compound, space group, system, method, remark, "near-Fermi-level density of states (DOS, window half-width ≈ 0.4 eV) [states/eV per atom]"
InSb3SeTe5, R3m, "neutral Se-on-Sb antisite (site 3 of 3), 40-atom cell", rVV10, doubtful, 0.286
lanthanum palladium nickel boride LaPdNi3B, "P6/mmm, #191", "neutral La vacancy defect (6-fold site), 36-atom cell", r2SCAN+rVV10+SOC, -, 0.424
W-Pt compound WPt2, "P6/mmm, #191", -, GGA-PBEsol, -, 0.704
SrY3Zn4, P4/mmm, "neutral H interstitial, 32-atom cell", LDA, -, 0.801